r2SCAN+rVV10 predicts that As3 Mo1 Ni3 (#55) has a volume of 14 Å³ per atom. r2SCAN meta-GGA predicts that S1 Sc2 Se1 (#160) has a volume of 19 Å³ per atom.